Computed values

According to HSE06, Cu2BeGeS4 (space group I-42m) has a net moment of 0.00 μB/atom. According to r2SCAN, Y2Rh2Zn (space group Immm) has a net moment of 0.00 μB/atom.